Simulation summary

Compound  Space group  Case  Theory  Calculated E_gap [eV]  measured
wurtzite BP  P63mc, no. 186  under 10 GPa  HSE06@PBE  1.3  BP (adamantine, F-43m) at ambient pressure: band gap 2.0 eV (300 K)